First-principles data

AgNi$_2$Si [P4/mmm, no. 123], (110) surface plane, 5.8 Å thin film by LDA => E$_{vac}$ − E$_F$ 4.82 eV